Simulation summary

formula; system; theory; remark; decadic logarithm of the reactive sticking coefficient at 300 °C in the absence of blocking by the layer
the reaction chd* → cyclo[CH2CHCHCHCHCH]* + H* on Ru(0001) precovered with 11.8 F per nm²; 1.02 nm² cell, chd: 1,3-cyclohexadiene; harmonic transition-state theory on RPBE//rev-vdW-DF2; "the barrier may be too low, as DFT didn't follow the whole path; any barrier to entering the layer is left out; may be too fast, as any rise to the separated fragments isn't counted"; -11.0